Ru2IrCo (No. 187), substitutional platinum impurity at the cobalt site (Pt_Co), 25% Pt doping by PBEsol+DMFT => largest long-lived d-shell local moment in the paramagnetic state 0.509 μB, largest equal-time local magnetic moment of any d shell 1.590 μB
Sr2TaRuO6 (No. 225), substitutional bismuth impurity at the tantalum site (Bi_Ta), substitution level 1/4 by PBEsol (remark: doubtful: the cell isn't fully relaxed) => electronic density of states near the Fermi level (within about 0.4 eV) 0.328 states/eV per atom, spin polarisation in the vicinity of the Fermi level -53.83 %, net magnetic moment of the simulation cell (spin only) 5.771 μB, maximum spin magnetic moment on a single atom 1.131 μB
Mo2VSe6 (No. 8) by r2SCAN+D3(BJ) => a-axis length 12.77 Å, lattice constant b 3.313 Å, unit-cell parameter c 9.937 Å, density 6.588 g/cc, average distance from each atom to its closest neighbor 2.495 Å, β (conventional cell) 120.7 °
CuGa2Te4 (No. 121) by PBEsol => electronic density of states near the Fermi level (within about 0.4 eV) 0.412 states/eV per atom
VNbO4 (No. 51) by PBEsol+DMFT => largest long-lived d-shell local moment in the paramagnetic state 1.545 μB, largest equal-time local magnetic moment of any d shell 2.013 μB
Pt2SnBi (11-20) surface (No. 187), 6.4-Å-thick slab by AM05 => electronic density of states near the Fermi level (within about 0.2 eV) 0.631 states/eV per atom
YInO3 (001) surface (No. 62), 10.9-Å-thick slab by r2SCAN+D3(BJ) => surface energy 1.68 J m-2
ordered Ta0.2Nb0.8Mo (No. 123) by HISS => electronic density of states near the Fermi level (within about 0.2 eV) 0.602 states/eV per atom
Ga5Sb3Se3 (No. 25) by PBEsol => bulk modulus K 34 GPa
La2Pd6Sn (10-11) surface (No. 164), 15.4-Å-thick slab by r2SCAN+D3(BJ)-ATM => surface energy 1.36 J m-2
HgAsP (11-20) surface (No. 160), 10.2-Å-thick slab by HISS => valence band maximum below the vacuum level 4.84 eV
ScZr3In3 (0001) surface (No. 176), 9.8-Å-thick slab by r2SCAN => surface energy 1.23 J m-2
β-TaNO (No. 14), substitutional magnesium impurity at the tantalum site (Mg_Ta), substitution level 1/8 by LDA => net magnetic moment of the simulation cell (spin only) 0.997 μB, maximum spin magnetic moment on a single atom 0.358 μB
Sc2Zn2Al (100) surface (No. 127), 6.7-Å-thick slab by PBEsol => surface energy 1.56 J m-2
W2MoSeS3Te2 (Cm) by HSE06+D3 => computed band gap Eg 1.33 eV
Ba2Au (001) surface (No. 227), 9.9-Å-thick slab by PBEsol => surface energy 0.37 J m-2